First-principles data

1. substitutional F at the O site in amorphous InGaZnO4, charge -1, as a fluoride ion, with two electrons trapped near it, with F bonded to Ga at 2.01 Å, Zn at 2.09 Å, In at 2.59 Å: r²SCAN (remark: a learned potential made the glass; in a larger cell the conduction band may take its electrons) harmonic frequency of the defect's highest localized mode with the host clamped 351 1/cm, net atomic charge of that F from Bader analysis -0.81 e